r2SCAN ΔSCF run on low-density a-InGaZnO4 (ρ = 4.75 g/cm³), O atom (neighbours Ga at 1.77 Å (which has 4 O), Ga at 1.79 Å (4 O); 2.46 Å from the defect) at an O vacancy (charge 0; the missing O was bonded to 1 In, 2 Ga and 1 Zn; nearest metals Ga at 1.6 Å, In at 2.1 Å, Ga at 2.2 Å, Zn at 2.5 Å and Ga at 2.9 Å) (remark: not checked against measurements; a learned potential made the glass) finished: EB(O 1s) − ⟨EB(O 1s, defect-free film)⟩ = -0.93 eV